Computed values

When an In atom (neighbours O at 2.05, 2.09, 2.18, 2.21 and 2.30 Å; nearest metal In at 3.32 Å; 5.6 Å from the defect) at an O vacancy (charge +1; the missing O was bonded to 2 In and 1 Zn; nearest metals In at 2.0 Å, In at 2.1 Å, Zn at 2.1 Å, Ga at 2.9 Å and Zn at 3.4 Å) in amorphous InGaZnO4 (cooled at 3 K/ps) is calculated with LAK on r2SCAN geometries (remark: a learned potential made the glass; this form is never the stable one in HSE06), the spin-up minus spin-down s-electron count in the atomic PAW sphere is 0.004 electrons, the α minus β p-electron population in the atom's PAW sphere is 0.003 electrons and the on-site d spin population (PAW sphere) is 0.001 electrons.